Computed values

Within RPBE//r2SCAN+rVV10, Mo(CO)6 adsorbed on clean NiAl(110) surface (0.92 nm² surface unit cell) (remark: not checked against measurements) is found to have a non-dissociative adsorption energy (negative if bound) of 1.43 eV.
Within r2SCAN+rVV10, the etch step *Ti + *Cl → TiCl(g) (the Ti is an adatom, and takes Cl from the terrace) on Ti(0001) with 0.8 Cl per nm² on its terrace (1.19 nm² cell) (remark: r2SCAN+rVV10's magnetism here may be an artefact; the saddle may be that of another motion) is found to have a zero-point correction to the activation barrier of -0.01 eV.
Within rev-vdW-DF2, CH3CH2CH adsorbed on Sc/Si-terminated ScSi(010) (axes c < a < b) (remark: this method missed its lab check) is found to have an E_f (vs. CH4(g), H2(g)) of 2.36 eV.
initially clean Al(100) after adsorption of 3.1 H atoms per nm² (surface unit cell of 1.27 nm²) was studied in r2SCAN+rVV10 (remark: from a provisional projection), where its avg. ICOHP (Al–Al back bonds, intact), before modification, surface Al binding 1 added H equals -2.06 eV and its ICOHP_avg,after of retained Al–Al back bonds for surface Al coordinated by 1 added H equals -1.91 eV.
the bond scission of adsorbed CH3CH2I that gives CH2CH2I* and H* on copper (111) was studied in RPBE//rev-vdW-DF2 (remark: a reactant or product has no intact minimum), where its transition-state energy relative to the gas-phase reactant equals 1.82 eV.
An O atom (bonded to 1 In, 1 Ga and 1 Zn; 3.87 Å from the defect) at an O vacancy (charge 0; the missing O was bonded to 2 Ga and 1 Zn; nearest metals Ga at 1.6 Å, Ga at 1.6 Å, Zn at 2.4 Å, Zn at 3.2 Å and Zn at 3.6 Å) in amorphous InGaZnO_x (In/Ga/Zn molar ratio 1/1/2) was studied in DFT (r2SCAN) (remark: not checked against measurements; a learned potential made the glass; with the core hole its sign may differ), where its initial-state oxygen 1s core-electron binding energy minus its mean value in the film without defects equals -0.78 eV and its O 1s binding energy shift without final-state effects, relative to the same atom in the absence of the defect equals -0.02 eV.
Within HSE06 on r2SCAN geometries, the 24 Zn atoms in amorphous InGaZnO_x (In/Ga/Zn molar ratio 4/2/3) (no defects, quench #4) (remark: such values missed their lab check; a learned potential made the glass) is found to have an all-site mean magnitude of C_Q (eQV_zz/h) for ⁶⁷Zn of 23.3 MHz, a site-averaged magnitude of the ⁶⁷Zn NMR quadrupolar coupling C_Q (20 sites with 4 O in the first coordination shell) of 24.5 MHz and a site-averaged magnitude of the ⁶⁷Zn NMR quadrupolar coupling C_Q (4 sites with 5 O in the first coordination shell) of 17.3 MHz.
Within r2SCAN+rVV10, w-GaN with 16.7% Sc on the cation sublattice, ordered as complete columns parallel to c (relaxed lattice, Ga40Sc8N48 simulation cell) is found to have a Ga effective coordination number of 4.0, a d_mean(Ga), bond length of 1.949 Å, a Sc effective coordination number of 4.0, a d_mean(Sc), bond length of 2.080 Å, a N effective coordination number of 3.9 and a d_mean(N), bond length of 1.965 Å.
The reaction Ti* + F* + Hacac(g) → Ti(acac)* + HF(g) at a top Ti atom (originally bonded to 4 O and 2 F) on fluorinated anatase TiO2(101), with 10.3 F per nm² (surface unit cell of 1.16 nm²) was studied in r2SCAN+rVV10 (remark: not checked against measurements), where its energy of reaction for ligand uptake equals -0.22 eV.
the gas-phase dissociative ionization e⁻ + SnMe(SiH3) → SnMe + SiH3⁺ + 2 e⁻ was studied in ωB97M-V//ωB97X-D3(BJ) (remark: not checked against measurements), where its thermodynamic threshold energy at 0 K equals 10.17 eV.
Si3Ge (P-4m2) with P on 2.08% of the Si sites (7.5×10²⁰ cm⁻³) (ordered alloy, periodic array of neutral dopants, site beside 4 Si, at the undoped r2SCAN lattice, site symmetry -42m, no spin-orbit coupling) was studied in HSE06 on r2SCAN geometries (remark: not checked against measurements; another form is close in energy, and other methods may prefer it), where its rms electron–impurity matrix element times supercell volume at momentum transfer 0.57 Å⁻¹, 0.21 eV from the band edge equals 21 eV Å³.
The band of the symmetric Mo-N stretch of NH2 bonded to two Mo (mixed with the skeletal bend at Mo bonded to 10 Mo and N; one mode per cell) at the reacting site after the step NH3 → NH2* + H* (NH3 dissociates at a bond to H) on Mo(110) (clean) (1.1 nm² supercell) was studied in rev-vdW-DF2 (remark: the product may have lower forms), where its average interatomic distance in the bonds that stretch equals 2.172 Å.
A Zn atom (neighbours O at 1.93, 1.97 and 2.00 Å; H at 1.65 Å; nearest metal Zn at 2.94 Å; 1.65 Å from the defect) at an O vacancy holding one H (charge -1; as H on metal; the missing O was bonded to 4 Zn; nearest metals Zn at 1.9 Å, Zn at 2.1 Å, Zn at 2.1 Å, Zn at 2.8 Å and Zn at 3.0 Å) in amorphous InGaZnO_x (In/Ga/Zn molar ratio 1/1/4) was studied in r2SCAN ΔSCF (remark: not checked against measurements; a learned potential made the glass; it may ionize in a larger cell; metals trap two of the electrons, and in HSE06 such forms are almost never as stable as charge +1; without the cell's charged background, about 0.2 eV higher per unit of positive charge), where its core-electron binding energy shift ΔCEBE of Zn 2p from the Zn mean in the defect-free film equals 0.10 eV.
Within hybrid DFT (HSE06), the C–F complex (C_{Si}–F_{O}) in alpha-quartz O2Si (P3_221) (charge 0, spin 1/2, about C1 symmetry, nucleus: Si with 4 O at 1.61 to 1.64 Å, 2.67 Å from the atom with the most spin) (remark: the isotropic part lacks core polarization) is found to have a smallest-magnitude principal value of the ²⁹Si hyperfine tensor of -14.1 MHz, a median-magnitude eigenvalue of A(²⁹Si) of -14.3 MHz and a largest-magnitude principal component of A(²⁹Si) of -20.3 MHz.
the reaction CCHCHCC(C)O* → CCHCHC* + CCO* on Ir(111) was studied in harmonic transition-state theory on optB88-vdW//rev-vdW-DF2 (remark: the same calculation in rev-vdW-DF2 missed its lab check on barriers), where its log10 of the forward rate coefficient in s⁻¹ at 200 °C equals 5.2, its log10 of the forward rate coefficient in s⁻¹ at 300 °C equals 6.6, its log10 of the forward rate coefficient in s⁻¹ at 400 °C equals 7.6 and its base-10 logarithm of the per-site reverse rate constant in s⁻¹ at 300 °C and unit coverages equals 2.4.
Within CCSD(T)//PBE0-D3(BJ), the gas-phase reaction Ir(thd)(CO)2 → Ir(CO)2 + thd (thd: 2,2,6,6-tetramethyl-3,5-heptanedionato) (remark: not checked against measurements; spin-orbit coupling is treated only roughly) is found to have a BDE_298 of 454.6 kJ/mol.
Within CCSD(T)//PBE0-D3(BJ), the gas-phase reaction NbCl3 → NbCl2 + Cl (remark: not checked against measurements) is found to have a BDE_298 of 408.9 kJ/mol.
Within r2SCAN-D4//ωB97X-D3(BJ), dissociative ionization of gaseous SiBrI3 into SiBrI2 + I⁺ + 2 e⁻ by electron impact (remark: not checked against measurements) is found to have a thermodynamic threshold energy at 0 K of 13.09 eV.
the elementary step Pt(CH3)(CO)2* → Pt(CH3)(CO)* + CO* on Si-terminated PtSi(011) (b < a < c setting) was studied in harmonic transition-state theory on RPBE//rev-vdW-DF2, where its log10 of the forward rate coefficient in s⁻¹ at 200 °C equals 10.1, its log10 of the forward rate coefficient in s⁻¹ at 300 °C equals 10.7 and its log10 of the forward rate coefficient in s⁻¹ at 400 °C equals 11.1.
gaseous NEtMe2 (name: ethyldimethylamine) was studied in ωB97X-D3(BJ), where its least positive CH3 fragment charge (Hirshfeld) equals 0.01 e, its maximum Hirshfeld partial charge among the CH3 groups equals 0.05 e, its net Hirshfeld charge on the CH2 fragment equals 0.04 e and its Hirshfeld charge q(N) equals -0.16 e.
A Ga atom (bonded to 4 O at 1.80 to 1.90 Å) in amorphous InGaZnO_x (In/Ga/Zn molar ratio 1/3/6) (no defects, quench #4) was studied in LAK on r2SCAN geometries (remark: such values missed their lab check; a learned potential made the glass), where its C_Q(⁷¹Ga) equals -13.9 MHz.
Within DFT (r2SCAN), a Ga atom (bonded to 4 O; 3.50 Å from the defect) at interstitial H (charge -1; as a hydroxyl; nearest metals Ga at 2.4 Å, Ga at 2.4 Å, Ga at 2.8 Å, Ga at 3.2 Å and Ga at 3.4 Å) in amorphous Ga2O3 (a-Ga2O3) (remark: such values missed their lab check; a learned potential made the glass; metals trap two of the electrons, and in HSE06 such forms are almost never as stable as charge +1; includes a lasting rearrangement of the glass) is found to have a C_Q(⁷¹Ga) of 15.7 MHz and an EFG tensor asymmetry of 0.31.
C2H6* decomposition to C2H5* + H* on the Si termination of C49-TiSi2(021) in the a < c < b cell setting was studied in RPBE//rev-vdW-DF2, where its forward activation barrier from the adsorbed reactant equals 1.80 eV and its transition-state energy relative to the gas-phase reactant equals 1.90 eV.
Within DFT (r2SCAN), an O atom (of a hydroxyl; neighbours In at 2.13 Å (which has 6 O), In at 2.22 Å (6 O); H at 0.991 Å; 0.99 Å from the defect) at interstitial H (charge -1; as a hydroxyl; nearest metals In at 2.6 Å, Zn at 2.7 Å, In at 2.7 Å, In at 2.7 Å and Zn at 2.8 Å) in amorphous In-Zn mixed oxide with a molar In-to-Zn ratio of 2:1 (remark: not checked against measurements; a learned potential made the glass; it may ionize in a larger cell; metals trap two of the electrons, and in HSE06 such forms are almost never as stable as charge +1; without the cell's charged background, about 0.2 eV higher per unit of positive charge; with the core hole its sign may differ) is found to have an initial-state oxygen 1s core-electron binding energy minus its mean value in the film without defects of 0.01 eV and an O 1s binding energy shift without final-state effects, relative to the same atom in the absence of the defect of 0.24 eV.